{"formula": "PdTl2Br4", "sg": "P4/mmm", "xc": "r2SCAN+rVV10", "density [g/cm³]": 5.95, "energy above competing phases [meV/atom]": 10, "cohesive energy [eV/atom]": 2.87}
{"formula": "PtNiZr4", "sg": "I422", "xc": "r²SCAN", "shear modulus [GPa]": 19, "Young's modulus [GPa]": 54}
{"formula": "Ba4XeF14", "sg": "I4", "xc": "HSE06", "formation energy [eV/atom]": -2.71}
{"formula": "Zn(OH)F (zinc hydroxyfluoride)", "sg": "Pnma", "xc": "r2SCAN+rVV10", "net magnetic moment [μB/atom]": 0.00}